Compound & Symmetry & Case & Functional & Surface energy [J/m2] \\
\hline
Ni$_{7}$Mn & Fm$\bar{3}$m & (111)-oriented surface & r²SCAN & 2.1 \\